Simulation summary

r2SCAN+SOC predicts that the WIr (110) surface [P4/mmm, tetragonal] (9.7 Å film) has a DOS within ~0.2 eV of E$_F$ of 0.730 states/eV per atom.

SG4 predicts that the Hf$_5$TaRu$_6$ (001) surface [Immm, orthorhombic] (20.3 Å film) has a DOS within ~0.2 eV of E$_F$ of 0.459 states/eV per atom.

r2SCAN+D3(BJ) gives a two-dimensional crystal of NbW$_4$S$_5$Se$_5$ [Cm, monoclinic] (1 layer) (remark: doubtful: the average over energy may be far from the value at the Fermi level itself, and can even change the other way) a DOS within ~0.2 eV of E$_F$ of 0.276 states/eV per atom.

mBEEF predicts that the (100) surface of Ca2LaIr [Pnma] (7.5 Å film) has a DOS within ~0.2 eV of E$_F$ of 0.921 states/eV per atom.

HSE gives the NbW$_2$Mo$_3$ (010) surface [Cmmm, orthorhombic] (9.5 Å film) a DOS within ~0.2 eV of E$_F$ of 1.062 states/eV per atom.

DFT-LDA gives the IrCo (11$\bar{2}$0) surface [P$\bar{6}$m2, hexagonal] (4.0 Å film) a DOS within ~0.2 eV of E$_F$ of 1.833 states/eV per atom, a spin polarization ratio near the Fermi energy of -34.77 % and a maximum spin magnetic moment on a single atom of 1.721 μ_B.

PBEsol+D3(BJ) gives the Se (001) surface [Cmcm, orthorhombic] (11.3 Å film) (remark: doubtful) a DOS within ~0.2 eV of E$_F$ of 0.339 states/eV per atom.

v2-sregTM predicts that a (010) film of TiRh2 (about 12 Å thick, with Ta for the outermost Ti) has a DOS within ~0.2 eV of E$_F$ of 0.544 states/eV per atom.